Calculated properties

Crystal  Space group  Case  Method  Result  lab value
tetragonal ordered Cd0.2Zn0.8Se  I-4  -  r²SCAN  mass density 5.36 g/cm3; ΔE vs. competing phases 5 meV/atom; cohesive energy 2.79 eV per atom  -
AgCu2NbSe4  P-42m  -  r²SCAN  mass density 5.39 g/cm3; ΔE vs. competing phases -9 meV/atom; cohesive energy 3.98 eV per atom  -
rhombohedral RhIn13Bi13  R3  -  r2SCAN+rVV10  mass density 7.31 g/cm3; ΔE vs. competing phases 100 meV/atom; cohesive energy 2.70 eV per atom; Fermi-level density of states 0.29 per eV per atom  -
rhombohedral Ag2MgSn3Se2S6  R-3m  -  r²SCAN  mass density 4.90 g/cm3; ΔE vs. competing phases -8 meV/atom; cohesive energy 3.46 eV per atom  -
orthorhombic CsAgHfTe3  Cmcm  -  r2SCAN+rVV10  mass density 6.76 g/cm3; ΔE vs. competing phases 38 meV/atom; cohesive energy 3.92 eV per atom  -
tetragonal Sc3Rh2Au2  I4/mmm  -  r²SCAN  mass density 10.02 g/cm3; ΔE vs. competing phases 64 meV/atom; cohesive energy 5.18 eV per atom; Fermi-level density of states 0.45 per eV per atom  -
hexagonal Sr3EuSn12O16  P-6  -  r²SCAN  mass density 6.01 g/cm3; ΔE vs. competing phases 86 meV/atom; cohesive energy 4.70 eV per atom  -
cubic Cu6CdAl8ThO24  Pm-3  -  r²SCAN  mass density 6.04 g/cm3; ΔE vs. competing phases 23 meV/atom; cohesive energy 5.44 eV per atom  -
rhombohedral Ra5N3  R-3m  -  r2SCAN+rVV10  mass density 7.15 g/cm3; cohesive energy 3.24 eV per atom  -
trigonal PbAl2S3  P-3m1  -  r²SCAN  mass density 4.25 g/cm3; cohesive energy 4.13 eV per atom; Fermi-level density of states 0.06 per eV per atom  -
monoclinic LiBi3O3SICl  P2_1/m  -  r2SCAN+rVV10  mass density 7.27 g/cm3; cohesive energy 3.64 eV per atom  -
rhombohedral CdZr3Se3S4  R-3  -  r2SCAN+rVV10  mass density 4.51 g/cm3; ΔE vs. competing phases 54 meV/atom; cohesive energy 5.09 eV per atom  -
Ir2Si  Pnma  -  r²SCAN  mass density 16.98 g/cm3; ΔE vs. competing phases 75 meV/atom; cohesive energy 6.80 eV per atom; Fermi-level density of states 0.45 per eV per atom  density 17.066 g/cm³ (X-ray)
ScPd11Ag24  Cm  no spin  r²SCAN  mass density 10.61 g/cm3; cohesive energy 3.39 eV per atom; Fermi-level density of states 0.297 per eV per atom  -
Sc9B6N4H4  P3m1  -  r²SCAN  mass density 3.76 g/cm3; ΔE vs. competing phases 34 meV/atom; cohesive energy 5.70 eV per atom; Fermi-level density of states 0.25 per eV per atom  -
orthorhombic Sc2TeSe2  Fdd2  -  r2SCAN+rVV10  mass density 4.85 g/cm3; ΔE vs. competing phases 17 meV/atom; cohesive energy 5.05 eV per atom  -
cubic TiRuBe2  Fm-3m  -  r²SCAN  mass density 6.12 g/cm3; ΔE vs. competing phases 322 meV/atom; cohesive energy 4.96 eV per atom; Fermi-level density of states 0.66 per eV per atom  -
BaFe3CuAs3  Pccm  -  r²SCAN  mass density 6.56 g/cm3; ΔE vs. competing phases 64 meV/atom; cohesive energy 3.96 eV per atom; Fermi-level density of states 0.30 per eV per atom  -
Pd2PtSb3  P6322  -  r²SCAN  mass density 10.34 g/cm3; ΔE vs. competing phases 55 meV/atom; cohesive energy 4.02 eV per atom; Fermi-level density of states 0.45 per eV per atom  -
monoclinic Sc2FeGe2  C2/m  -  r²SCAN  mass density 5.53 g/cm3; ΔE vs. competing phases 38 meV/atom; cohesive energy 4.77 eV per atom; Fermi-level density of states 0.39 per eV per atom  -
monoclinic OsRh7Ge4  Pm  -  r²SCAN  mass density 11.96 g/cm3; cohesive energy 5.50 eV per atom; Fermi-level density of states 0.632 per eV per atom  -
orthorhombic Co2Ge (dicobalt germanide)  Pnma  -  r²SCAN  mass density 9.30 g/cm3; ΔE vs. competing phases 81 meV/atom; cohesive energy 4.43 eV per atom; Fermi-level density of states 0.58 per eV per atom  Co2Ge (hexagonal, P63/mmc): density 8.91 g/cm³ (theoretical)
tetragonal Cs2Ba25Ti2O28  P4mm  -  r2SCAN+rVV10  mass density 5.19 g/cm3; ΔE vs. competing phases 34 meV/atom; cohesive energy 5.35 eV per atom; Fermi-level density of states 0.10 per eV per atom  -
tetragonal CsDyRu4Ge2As2  P4/mmm  -  r²SCAN  mass density 7.77 g/cm3; ΔE vs. competing phases -6 meV/atom; Fermi-level density of states 0.24 per eV per atom  -
orthorhombic CaY2Rh2GeSi2  Cmcm  -  r²SCAN  mass density 5.84 g/cm3; ΔE vs. competing phases 47 meV/atom; cohesive energy 5.31 eV per atom; Fermi-level density of states 0.50 per eV per atom  -
orthorhombic Cs2ThSb2  Ibam  -  r2SCAN+rVV10  mass density 4.68 g/cm3; cohesive energy 3.35 eV per atom  -
orthorhombic MnNi8Zn3N3  Pmmm  -  r²SCAN  mass density 8.02 g/cm3; ΔE vs. competing phases 30 meV/atom; cohesive energy 4.15 eV per atom; Fermi-level density of states 0.50 per eV per atom  -
monoclinic La47ScNi15B  Cm  no spin  r²SCAN  mass density 6.46 g/cm3; cohesive energy 4.29 eV per atom; Fermi-level density of states 1.092 per eV per atom  -
orthorhombic MnAg5In2  Pmm2  -  r²SCAN  mass density 9.42 g/cm3; ΔE vs. competing phases 9 meV/atom; cohesive energy 2.84 eV per atom; Fermi-level density of states 0.28 per eV per atom  -
NdCoGa  Pnma  -  r²SCAN  mass density 7.77 g/cm3; ΔE vs. competing phases 75 meV/atom; Fermi-level density of states 0.53 per eV per atom  -
NaBiS2  Fdd2  -  r2SCAN+rVV10  mass density 5.24 g/cm3; ΔE vs. competing phases 18 meV/atom; cohesive energy 3.33 eV per atom  -
cubic BaSrMgWO6  F-43m  -  r²SCAN  mass density 6.83 g/cm3; ΔE vs. competing phases 10 meV/atom; cohesive energy 6.05 eV per atom  -